Calculated properties

compound	case	method	remark	result
non-crystalline In-Ga oxide of metal composition In:Ga = 1:5	Ga atom (bonded to 5 O; 3.77 Å from the defect) at an O vacancy (charge 0; the missing O was bonded to 1 In and 2 Ga; nearest metals Ga at 1.5 Å, In at 1.8 Å, Ga at 2.3 Å, Ga at 3.2 Å and Ga at 3.4 Å)	HSE06 on r2SCAN geometries	such values missed their lab check; a learned potential made the glass	quadrupole interaction constant C_Q of the ⁷¹Ga nucleus 16.9 MHz
non-crystalline Ga-Zn oxide of metal composition Ga:Zn = 1:2	Ga atom (bonded to 4 O at 1.84 to 1.88 Å), sample 4, generated by quenching, no defect introduced	LAK on r2SCAN geometries	such values missed their lab check; a learned potential made the glass	quadrupole interaction constant C_Q of the ⁷¹Ga nucleus -17.8 MHz
non-crystalline Ga-Zn oxide of metal composition Ga:Zn = 5:1	Ga atom (bonded to 4 O; 3.08 Å from the defect) at an O vacancy holding two H (charge +2; as one H on metal and a hydroxyl; the missing O was bonded to 3 Ga; nearest metals Ga at 1.9 Å, Ga at 2.0 Å, Ga at 2.1 Å, Zn at 3.0 Å and Ga at 3.1 Å)	r²SCAN	such values missed their lab check; a learned potential made the glass	quadrupole interaction constant C_Q of the ⁷¹Ga nucleus 17.1 MHz; electric field gradient asymmetry parameter 0.37
amorphous indium gallium zinc oxide with an atomic ratio of In:Ga:Zn = 1:3:6	Ga atom (bonded to 4 O; 3.59 Å from the defect) at an O vacancy (charge 0; the missing O was bonded to 4 Zn; nearest metals Zn at 1.6 Å, Zn at 1.8 Å, Zn at 1.8 Å, Zn at 2.9 Å and Zn at 3.1 Å)	LAK on r2SCAN geometries	such values missed their lab check; a learned potential made the glass	quadrupole interaction constant C_Q of the ⁷¹Ga nucleus 16.6 MHz
non-crystalline Ga-Zn oxide of metal composition Ga:Zn = 1:1	Ga atom (bonded to 4 O at 1.78 to 1.89 Å) (the lower in coupling of 2 such), sample 4, generated by quenching, no defect introduced	LAK on r2SCAN geometries	such values missed their lab check; a learned potential made the glass	quadrupole interaction constant C_Q of the ⁷¹Ga nucleus -18.6 MHz
amorphous InGaZnO4 of low density (5.53 g/cm³)	Ga atom (with a share of the trapped electrons; neighbours O at 1.87, 1.91 and 1.92 Å; nearest metal Zn at 2.49 Å; 1.89 Å from the defect) at an O vacancy holding one H (charge -1; as H on metal; the missing O was bonded to 1 Ga and 2 Zn; nearest metals Zn at 1.2 Å, Zn at 1.8 Å, Ga at 1.9 Å, Zn at 3.3 Å and Ga at 3.8 Å)	r²SCAN	such values missed their lab check; a learned potential made the glass; it may ionize in a larger cell; metals trap two of the electrons, and in HSE06 such forms are almost never as stable as charge +1	quadrupole interaction constant C_Q of the ⁷¹Ga nucleus -19.3 MHz; electric field gradient asymmetry parameter 0.21
non-crystalline In-Ga oxide of metal composition In:Ga = 1:2	Ga atom (bonded to 4 O at 1.78 to 1.89 Å), sample 8, generated by quenching, no defect introduced	r2SCAN with semicore states	such values missed their lab check; a learned potential made the glass	quadrupole interaction constant C_Q of the ⁷¹Ga nucleus -18.3 MHz
non-crystalline Ga-Zn oxide of metal composition Ga:Zn = 2:1	Ga atom (bonded to 5 O at 1.91 to 1.97 Å), sample 5, generated by quenching, no defect introduced	r2SCAN with semicore states	such values missed their lab check; a learned potential made the glass	quadrupole interaction constant C_Q of the ⁷¹Ga nucleus 14.8 MHz
non-crystalline Ga-Zn oxide of metal composition Ga:Zn = 1:5	Ga atom (bonded to 4 O; 3.02 Å from the defect) at interstitial H (charge -1; as a hydroxyl; nearest metals Zn at 2.5 Å, Zn at 2.5 Å, Zn at 2.8 Å, Zn at 2.9 Å and Ga at 3.0 Å)	r²SCAN	such values missed their lab check; a learned potential made the glass; metals trap two of the electrons, and in HSE06 such forms are almost never as stable as charge +1; includes a lasting rearrangement of the glass	quadrupole interaction constant C_Q of the ⁷¹Ga nucleus 17.7 MHz; electric field gradient asymmetry parameter 0.38
a-Ga2O3	Ga atom (bonded to 4 O at 1.80 to 1.85 Å) (the higher in coupling of 2 such), sample 6, generated by quenching, no defect introduced	LAK on r2SCAN geometries	such values missed their lab check; a learned potential made the glass	quadrupole interaction constant C_Q of the ⁷¹Ga nucleus 13.0 MHz
amorphous indium gallium zinc oxide with an atomic ratio of In:Ga:Zn = 1:3:2	Ga atom (bonded to 4 O at 1.83 to 1.88 Å), sample 6, generated by quenching, no defect introduced	r2SCAN with semicore states	such values missed their lab check; a learned potential made the glass	quadrupole interaction constant C_Q of the ⁷¹Ga nucleus -19.2 MHz
amorphous In-Ga-Zn oxide (In:Ga:Zn = 2:3:1)	Ga atom (bonded to 5 O at 1.84 to 2.22 Å), defect-free, quenched sample 7	r2SCAN with semicore states	such values missed their lab check; a learned potential made the glass	quadrupole interaction constant C_Q of the ⁷¹Ga nucleus 31.3 MHz
amorphous indium gallium zinc oxide with an atomic ratio of In:Ga:Zn = 1:4:1	Ga atom (bonded to 4 O; 3.01 Å from the defect) at an O vacancy holding one H (charge -1; as H on metal; the missing O was bonded to 1 In, 1 Ga and 2 Zn; nearest metals Zn at 1.9 Å, Zn at 2.0 Å, Ga at 2.2 Å, In at 2.2 Å and Ga at 3.4 Å)	LAK on r2SCAN geometries	such values missed their lab check; a learned potential made the glass; metals trap two of the electrons, and in HSE06 such forms are almost never as stable as charge +1; includes a lasting rearrangement of the glass	quadrupole interaction constant C_Q of the ⁷¹Ga nucleus 9.9 MHz
non-crystalline In-Ga oxide of metal composition In:Ga = 2:1	Ga atom (bonded to 5 O at 1.89 to 2.00 Å), sample 3, generated by quenching, no defect introduced	r2SCAN with semicore states	such values missed their lab check; a learned potential made the glass	quadrupole interaction constant C_Q of the ⁷¹Ga nucleus 16.5 MHz
non-crystalline In-Ga oxide of metal composition In:Ga = 1:1	Ga atom (bonded to 5 O; to 6 O without the defect; 3.30 Å from the defect) at interstitial H (charge +1; as a hydroxyl; nearest metals Ga at 2.3 Å, Ga at 2.5 Å, In at 2.7 Å, In at 2.8 Å and Ga at 3.3 Å)	r²SCAN	such values missed their lab check; a learned potential made the glass; includes a lasting rearrangement of the glass; the sign means little, as η is near 1	quadrupole interaction constant C_Q of the ⁷¹Ga nucleus -20.3 MHz; electric field gradient asymmetry parameter 0.99
amorphous indium gallium zinc oxide with an atomic ratio of In:Ga:Zn = 1:2:1	Ga atom (bonded to 5 O; to 4 O without the defect; 3.84 Å from the defect) at an O vacancy (charge +2; the missing O was bonded to 1 In, 2 Ga and 1 Zn; nearest metals In at 2.2 Å, Ga at 2.3 Å, Ga at 2.3 Å, Zn at 2.4 Å and Ga at 3.2 Å)	r²SCAN	such values missed their lab check; a learned potential made the glass; includes a lasting rearrangement of the glass	quadrupole interaction constant C_Q of the ⁷¹Ga nucleus -7.2 MHz; electric field gradient asymmetry parameter 0.66
amorphous indium gallium zinc oxide with an atomic ratio of In:Ga:Zn = 2:1:2	Ga atom (bonded to 5 O; 3.99 Å from the defect) at interstitial H (charge +1; as a hydroxyl; nearest metals Zn at 2.4 Å, Zn at 2.4 Å, In at 2.5 Å, In at 2.6 Å and Ga at 2.7 Å)	r²SCAN	such values missed their lab check; a learned potential made the glass; the sign means little, as η is near 1	quadrupole interaction constant C_Q of the ⁷¹Ga nucleus -22.0 MHz; electric field gradient asymmetry parameter 0.90